Calculated properties

DFT-r2SCAN gives trigonal MgFe3AlZrO9 [P3c1] a largest atom-resolved magnetic moment of 3.62 μB, a magnetic polarization J of 0.00 T and an energy change from FM to the most stable non-FM ordering of -334 meV per magnetic atom.

DFT-r2SCAN predicts that tetragonal BaLa3O3 [P4/nmm] (remark: the magnetic order is undecided) has a largest atom-resolved magnetic moment of 0.18 μB, a magnetic polarization J of 0.01 T and an absolute DOS spin polarization at E_F of 4 %.

r²SCAN+rVV10 predicts that orthorhombic RuTa2O7 [Pnna] has a largest atom-resolved magnetic moment of 1.06 μB, a magnetic polarization J of 0.00 T and an energy change from FM to the most stable non-FM ordering of -19 meV per magnetic atom.

r²SCAN+rVV10 predicts that orthorhombic ZrCoNi2P [Pmm2] (remark: the magnetic order is undecided) has a largest atom-resolved magnetic moment of 2.01 μB, a magnetic polarization J of 0.43 T and an absolute DOS spin polarization at E_F of 36 %.

DFT-r2SCAN predicts that hexagonal FeN [P63mc] has a largest atom-resolved magnetic moment of 3.23 μB, a magnetic polarization J of 0.00 T and an energy change from FM to the most stable non-FM ordering of -449.9 meV per magnetic atom.

r²SCAN+rVV10 predicts that orthorhombic MnGeTe2 [Pmn21] has a largest atom-resolved magnetic moment of 4.15 μB, a magnetic polarization J of 0.00 T and an energy change from FM to the most stable non-FM ordering of -388 meV per magnetic atom.

DFT-r2SCAN gives monoclinic U3N5 [P21/c] a largest atom-resolved magnetic moment of 0.92 μB, a magnetic polarization J of 0.31 T and an energy change from FM to the most stable non-FM ordering of 4 meV per magnetic atom.

DFT-r2SCAN predicts that orthorhombic ReCoCu2AuGe [Pmma] (remark: the magnetic order is undecided) has a largest atom-resolved magnetic moment of 1.86 μB, a magnetic polarization J of 0.16 T, an absolute DOS spin polarization at E_F of 14 % and an energy change from FM to the most stable non-FM ordering of 0.0 meV per magnetic atom.

r²SCANh predicts that VTcO4 [I41md] has a largest atom-resolved magnetic moment of 1.62 μB, a magnetic polarization J of 0.00 T and an energy change from FM to the most stable non-FM ordering of -10 meV per magnetic atom.

DFT-r2SCAN predicts that monoclinic GeRuSiO6 [P21] has a largest atom-resolved magnetic moment of 0.94 μB, a magnetic polarization J of 0.01 T and an absolute DOS spin polarization at E_F of 3 %.

r²SCAN+rVV10 gives CoGeNS2 [Pmm2] a largest atom-resolved magnetic moment of 1.89 μB, a magnetic polarization J of 0.01 T, an absolute DOS spin polarization at E_F of 21 % and an energy change from FM to the most stable non-FM ordering of -58 meV per magnetic atom.

r²SCAN+rVV10 predicts that Mn2GeTaSe6 [P3] has a largest atom-resolved magnetic moment of 4.40 μB, a magnetic polarization J of 0.00 T and an energy change from FM to the most stable non-FM ordering of -45 meV per magnetic atom.

DFT-r2SCAN predicts that monoclinic CaMnTiN3 [C2/m] has a largest atom-resolved magnetic moment of 2.96 μB and an energy change from FM to the most stable non-FM ordering of -145 meV per magnetic atom.

DFT-r2SCAN gives tetragonal Mn2Be [I4/mcm] (remark: the magnetic order is undecided) a largest atom-resolved magnetic moment of 3.24 μB, a magnetic polarization J of 0.00 T, an absolute DOS spin polarization at E_F of 0.00 % and an energy change from FM to the most stable non-FM ordering of -201 meV per magnetic atom.

r²SCAN+U predicts that monoclinic Rb2Cu3SbF11 [Cm] has a largest atom-resolved magnetic moment of 0.80 μB, a magnetic polarization J of 0.00 T and an energy change from FM to the most stable non-FM ordering of -18.9 meV per magnetic atom.

r²SCAN+U gives monoclinic TiBO3 [C2/c] (remark: the magnetic order is undecided) a largest atom-resolved magnetic moment of 0.75 μB, a magnetic polarization J of 0.25 T and an energy change from FM to the most stable non-FM ordering of 0.0 meV per magnetic atom.